Na2InGaGe4 [#9], temperature: 600, bands: hse06, carriers: holes, doping: 19 by strained cells' levels (r2SCAN, without spin-orbit coupling) → holes' deformation potential 2.4 eV